Computed values

HSE06 (partly with r2SCAN force constants) + T-matrix and Boltzmann transport gives Ca$_{Ga}$ in zinc-blende GaAs (charge state -1, free-carrier scattering neglected) (remark: the same calculation in r2SCAN missed its lab check on dopants that give free carriers; the defect's scattering is probably a little low; from a small supercell, whose images affect the defect strongly) a defect concentration n$_{d}$ that lowers κ$_{L}$ by 10% at room temperature of 3.4e+18 cm^-3 and a defect concentration n$_{d}$ that lowers κ$_{L}$ by 50% at room temperature of 8.7e+19 cm^-3.
r2SCAN+rVV10 predicts that the reaction NH2* + H* → NH3(g) (recombinative desorption) at two neighbouring top atoms (Ga-NH2 and Ga-H) on (0001) surface of GaN with hydrogen coverage outside the reaction site and a single magnesium atom in the nearest like top-layer position not bonded to that site (fractional H surface coverage 0.75, slab supercell with 1.05 nm² surface area per side) (remark: not checked against measurements; the surface rearranged as it relaxed) has a reaction energy to the separated products of 0.37 eV, a reaction energy with products still adsorbed of -1.09 eV and a desorption energy of the gaseous product of 1.46 eV.
optB88-vdW//r2SCAN+rVV10 predicts that tricarbonyl(2,3-dimethylbutadiene)ruthenium adsorbed on a full inhibitor layer of acetic acid (bound by AcOH + OH* → C2H3O2* + H2O; 3.4 per nm²) on amorphous SiO2 with 4.1 OH per nm² (1.45 nm² cell) (remark: not checked against measurements; one patch of a glass that a learned potential made; the slab has a lower form) has an E$_{ads}$ of the molecule (negative = bound) of -0.97 eV.
ωB97M-V//ωB97X-D3(BJ) predicts that the loss of neutral Hf from gas-phase Hf(NH$_{3}$)⁺ to give NH$_{3}$⁺ (remark: not checked against measurements; an atom's spin-orbit lowering may be too small) has a ΔE of dissociation at 0 K of 5.45 eV.
LAK ΔSCF on r2SCAN geometries gives an In atom (neighbours O at 2.17, 2.20, 2.24, 2.26, 2.27 and 2.33 Å; nearest metal Ga at 2.94 Å; 1.98 Å from the defect) at an O vacancy (charge +2; the missing O was bonded to 4 In; nearest metals In at 2.0 Å, In at 2.2 Å, In at 2.3 Å, In at 3.0 Å and Ga at 3.2 Å) in a-InGaO (In:Ga = 3:1) (remark: not checked against measurements; a learned potential made the glass; without the cell's charged background, about 0.2 eV higher per unit of positive charge) an In 3d core-level binding energy shift relative to the In average in the defect-free film of 0.78 eV.
LAK with a full core hole on r2SCAN geometries gives an O atom (neighbours Zn at 2.10 Å (which has 4 O), In at 2.11 Å (4 O), In at 2.28 Å (5 O), In at 2.42 Å (5 O); 2.45 Å from the defect) at an O vacancy (charge 0; the missing O was bonded to 3 In; nearest metals In at 1.7 Å, In at 1.8 Å, In at 2.1 Å, Zn at 3.1 Å and In at 3.2 Å) in amorphous InGaZnO4 (1 eV broadening, energy scale calibrated to ZnO's measured peak) (remark: not checked against measurements; a learned potential made the glass) an O K-edge σ$_{abs}$ at peak 1 of 2 of 0.74 Mb and a maximum cross-section σ$_{max}$ of O K-edge absorption peak 2 of 2 of 0.93 Mb.
r2SCAN+rVV10 gives gadolinium-doped ZrO$_{2}$ in the polar Pca2_1 phase, Gd on 18.8% of cation sites with compensating V_O on 4.69% of O sites (σ = 0, Zr$_{26}$Gd$_{6}$O$_{61}$ SQS (one configuration), monodomain, direction 1 = longest axis, direction 3 = +P defined from the fluorite structure) (remark: the polar phase is strongly distorted; a more distorted form of the stress-free polar phase is lower; linear only in small strains) a clamped-ion elastic constant C33 of 412 GPa.
PBEsol on r2SCAN+rVV10 geometries predicts that a free-standing (111) slab of polar orthorhombic (Pca21) Hf$_{0.5}$Zr$_{0.5}$O$_{2}$ with 8 cation layers (polar axis c, Hf and Zr in alternate planes, in-plane lattice relaxed, with areas as cut, bare) (remark: not checked against measurements; includes the effect of the field from its faces' net charge) has a slab energy in excess of the bulk crystal divided by the total area of both surfaces of 1.422 J m⁻² and a relative energy with the bulk monoclinic (P21/c) phase set to zero of 306.9 meV per cation.
HSE06 on r2SCAN+rVV10 geometries predicts that wurtzite GaN with Y on 8.33% of the cation sites ((0001) film at +1% biaxial strain, one quasi-random Ga44Y4N48 cell, lowest unconstrained path found for polarization reversal in 48 formula units) (remark: not checked against measurements) has an energy barrier to polarisation reversal, ΔE$_{b}$ of 88.9 meV per formula unit.
B2GP-PLYP-D3(BJ)//ωB97X-D3(BJ) predicts that gaseous MoCl4 (name: molybdenum tetrachloride) (remark: not checked against measurements) has a vertical ionization energy of 8.69 eV, a first adiabatic ionization energy of 8.61 eV, an EA_v of 1.83 eV, an electron affinity E(optimized neutral) − E(optimized anion) of 2.66 eV and a vertical detachment energy of the anion of 3.27 eV.
RPBE gives Mo$_{Ta}$-v$_{Ta}$ in bcc Ta (in the lowest-lying minimum on its diffusion path) (remark: the same calculation in PBEsol missed its lab check) a lowest eigenvalue of the elastic dipole tensor (positive for lattice expansion) of -13.6 eV, an intermediate eigenvalue of the elastic dipole tensor (positive for lattice expansion) of -12.5 eV and a highest principal component of the elastic dipole tensor, P$_{max}$ (positive for expansion of the host) of -12.5 eV.
HSE06 on r2SCAN geometries gives the O atom (of those within 4 Å) whose 1s level changes most at interstitial H (charge -1) in a-GaZnO (Ga:Zn = 5:1) (remark: such values missed their lab check; a learned potential made the glass; some sites include a lasting rearrangement of the glass; most sites probably have a lower form) a ¹⁷O C_Q magnitude (mean of 8 sites) of 5.23 MHz, an unsigned ¹⁷O QCC (C_Q), min. over 8 sites of 3.07 MHz, a largest absolute ¹⁷O quadrupole coupling constant C_Q among 8 sites of 6.01 MHz, a 1σ dispersion in the magnitude of C_Q (e²qQ/h) for ¹⁷O over 8 sites of 0.97 MHz, a mean abs(C_Q) of ¹⁷O bonded to 2 Ga and 1 Zn (3 sites) of 4.67 MHz and a size of the quadrupole coupling C_Q of ¹⁷O (mean over the 5 sites where it's bonded to 3 Ga) of 5.56 MHz.
harmonic transition-state theory on rev-vdW-DF2 gives the reaction Ru(EtCp)(dmpd)* + O* → Ru(EtCp)* + CH3C(CH2)CHC(CH3)CH2O* on Ru(0001) (dmpd: 2,4-dimethylpentadienyl) (remark: this method missed its lab check on barriers; the path may rise further; a lower path, on which other bonds change too, may exist; only an estimate, as no saddle converged) a 300 °C reverse rate constant per site at unit coverages, log10(k/s⁻¹) of -12.3.
PBE0-D3(BJ)/SMD//B3LYP-D4 with no outer waters and a literature proton hydration energy predicts that the loss of H⁺ from [Pd(NH$_{3}$)(H$_{2}$O)$_{3}$]²⁺ to form [Pd(NH$_{3}$)(OH)(H$_{2}$O)$_{2}$]⁺ in aqueous solution (remark: the same calculation in ωB97M-V/SMD missed its lab check; the method's mean absolute error on like measurements is 4.1 log units) has a pK_a at 25 °C of 1.7.
CCSD(T)//ωB97X-D3(BJ) gives electron-impact ion-pair formation from gas-phase ZrF(OH)$_{2}$ yielding ZrF(OH)⁺ and OH⁻ (remark: not checked against measurements) a thermodynamic threshold (T = 0 K) of 10.71 eV.
scalar-relativistic LDA gives the isolated neutral Rb–Pt diatomic system (lowest-energy state found, with respect to the isolated atoms) (remark: not checked against measurements; lacks spin-orbit coupling, which matters here) an interaction energy ΔE$_{int}$ at 1.1 Å of 143.3 eV, an interaction energy ΔE$_{int}$ at 1.2 Å of 89.38 eV, an interaction energy ΔE$_{int}$ at 1.3 Å of 55.60 eV, an interaction energy ΔE$_{int}$ at 1.4 Å of 34.07 eV, an interaction energy ΔE$_{int}$ at 1.5 Å of 20.22 eV and an interaction energy ΔE$_{int}$ at 1.6 Å of 11.34 eV.